Calculated properties

At the MS0 level, K2OsO2Br2Cl2 [No. 69] (remark: doubtful) shows a hole mass (harmonic mean over directions) of 2.157 m_e. At the PBEsol level, CaTlInBrCl3 [No. 8] shows a hole mass (harmonic mean over directions) of 1.599 m_e, a highest zone-centre vibration of the computed cell of 240.5 cm⁻¹ and an energy of mixing from CaTlInBr4 and CaTlInCl4 in the Cm structure of 5.750 meV/atom. According to r2SCAN+D3(BJ), FrNa2AsTe4 [No. 121] has a hole mass (harmonic mean over directions) of 1.109 m_e. According to LDA, KN3 [No. 166] has a hole mass (harmonic mean over directions) of 1.895 m_e. According to HSE06+D3(BJ), Al2GaP3Ge3S3 [P31m] has a hole mass (harmonic mean over directions) of 0.359 m_e, a shear modulus (Hill average) of 28.47 GPa, a Young's modulus (Hill average) of 69.93 GPa, a highest zone-centre vibration of the computed cell of 454.4 cm⁻¹, an energy of mixing from AlPGeS and GaPGeS in the P3m1 structure of -2.325 meV/atom and a Poisson's ratio (Hill average) of 0.228. According to PBEsol, Al2B4N3P3 [No. 21] (remark: doubtful: the gap is so narrow that the bands may be inverted) has a hole mass (harmonic mean over directions) of 0.533 m_e. According to r2SCAN-L, Y2SiMoO8 [I-4] (remark: doubtful) has a hole mass (harmonic mean over directions) of 4.403 m_e. According to GLLB-SC, PbGe3Si2N8 [No. 166] has a hole mass (harmonic mean over directions) of 0.823 m_e.